First-principles data

## LiTaO3 [R-3c], -2.25% uniaxial strain along [1-100], other dimensions held
PBEsol results
lowest optical phonon at the zone centre (negative if imaginary): -179.8 cm⁻¹

## tetragonal ZrO₂, +0.5% uniaxial deformation along [001]
PET-MAD-S 1.6 (machine-learned potential) results
energy relative to the unstrained cell: 0.238 meV/atom
uniaxial stress, positive in tension: 1.371 GPa

## Ti3TaNb2C6 [P2/m], +4.5% shear strain between [100] and [001]
PET-OMat-S (machine-learned potential) results
energy relative to the unstrained cell: 13.02 meV/atom
shear stress: 8.533 GPa

## GeSc₂SeTe₃ [Imm2, orthorhombic], pressure: 1 GPa
PBE results
calculated band gap: 0.19 eV

## half-Heusler BiNiY
HSE06 results
calculated smallest direct gap: 1.443 eV

## In₂Li₃ [R-3m, rhombohedral]
PW91 results
calculated band gap: 0.00 eV

## ScGe2SbSe5 [P3m1]
rVV10 results
density: 5.188 g/cm³
mean distance to the nearest neighbour: 2.775 Å
lattice constant a: 4.022 Å
lattice constant c: 16.15 Å
mean distance from the Se site to its first shell of neighbours: 2.833 Å

## ordered W₀.₅Mo₀.₅O₃ [P4cc, tetragonal], (001)-plane biaxial strain: -1.5%
PBEsol results
remark: doubtful
hole mass (harmonic mean over directions): 1.314 m_e